First-principles data

ordered BiSb1.5P1.5 (space group No. 160) | r2SCAN+rVV10 | enthalpy of formation 0.09 eV/atom
PtTaTe3 (space group No. 12) | r2SCAN+rVV10 | magnetic moment 0.00 Bohr magnetons per atom
Cu3GeO4 (space group No. 12) | r²SCAN | mass density 6.06 g/cm³ | cohesive energy per atom 4.42 eV/atom
Ag2Ge2RuS5 (space group No. 166) | r2SCAN+rVV10 | mass density 5.50 g/cm³ | energy relative to competing phases 215 meV/atom | cohesive energy per atom 3.84 eV/atom | DOS at EF 0.62 per eV per atom